Simulation summary

K3Au2Br (P4/mmm) by LAK -> theoretical energy gap 0.9 eV
ordered Mg0.5Zn0.5S0.75Te0.25 (R3m) by SCAN0 -> theoretical energy gap 2.2 eV
cubic CaF2 by DFT-HSE06 -> theoretical energy gap 9.4 eV [observed: band gap 12.2 eV]
Rb2MgThSe4 (P2/m) by DD-PBE0 -> theoretical energy gap 3.1 eV
ZnRuAs (P4/nmm) by r2SCAN+SOC -> theoretical energy gap 0.0 eV
Al3InPAsSb2 (Amm2) by HISS -> theoretical energy gap 1.4 eV
IrSF (P3m1) by DFT-HSE06 -> theoretical energy gap 2.2 eV
ordered AuIn0.5Ga0.5S2 (I-4) by DFT-HSE06 -> theoretical energy gap 0.7 eV
BaV2O6 (C2/m) by GAM -> theoretical energy gap 2.6 eV
CsTlO2 (R-3m) by DFT-HSE06 -> theoretical energy gap 2.1 eV
Al7PAs4Sb2 (R3m) by r2SCAN0+SOC -> theoretical energy gap 1.8 eV
Ba2Sb2O7 (Imma), constrained to the Sr2Sb2O7 lattice by DFT-HSE06 -> theoretical energy gap 3.5 eV
YRh2Sn (I4/mmm), +1.5% shear strain between [110] and [001] by DFT (LDA) -> theoretical energy gap 0.0 eV
GaAl5P5As (Cm) by OFR2 -> theoretical energy gap 1.6 eV
ordered In0.5Al1.5O3 (Cm) by evGW0@PBEsol -> theoretical energy gap 5.8 eV
ordered Al0.75In0.25Se (Pm-3m) by TM -> theoretical energy gap 0.0 eV